Calculated properties

compound; symmetry; theory; result
Cs2Cu3F12Zr; P2_1/m; r²SCAN; conduction-band effective mass along b 2.8 m₀
O11Pb9Ti; P4; r2SCAN+rVV10; "conduction-band effective mass parallel to the ab plane 0.46 m₀; electron effective mass along c 0.57 m₀"
BiInS; Pnma; r2SCAN+rVV10; "electron effective mass along c 0.12 m₀; conduction-band effective mass along b 0.13 m₀; effective electron mass in the a direction 0.24 m₀"
MnO6V2Zr; P1; r2SCAN+U; "effective electron mass at 20° to the a* axis 3.7 m₀; effective mass of electrons in the [1−1−1] direction 7.2 m₀; effective electron mass at 11° to the [01−1] direction 13 m₀"
O7STeTh; P2_1/c; r2SCAN+rVV10; "effective electron mass at 9° to the [10−1] direction 4.5 m₀; conduction-band effective mass along b 4.9 m₀; effective electron mass at 8° to the [101] direction 23 m₀"
O8Rb3V2Yb; P-3m1; r²SCAN; conduction-band effective mass parallel to the ab plane 32 m₀
Co3CrO8; C2/m; r2SCAN+U+rVV10; "conduction-band effective mass along b 1.3 m₀; effective mass of electrons at an angle of 3° to the normal of the ab plane 15 m₀; electron m* at 3° relative to the a axis 33 m₀"
Rb2PdRh2S4; Fmmm; r²SCAN; "effective electron mass in the a direction 0.74 m₀; conduction-band effective mass along b 5.7 m₀"